{"formula": "(11-21) twin boundary in WC-type TaN with interstitial Al", "case": "most stable interstitial site that displaces no host atom, one solute atom per 0.66 nm²", "xc": "r²SCAN", "remark": "not checked against measurements", "segregation energy, E_seg, with the solute at an interstitial site in bulk TaN as reference (negative for attraction) [eV]": -5.44}